Computed values

Q: What does PET-MAD-S 1.6 (machine-learned potential) give for CsHgInF6 (P312) (remark: without LO-TO splitting)?
A: The highest zone-center phonon frequency is 469 cm-1.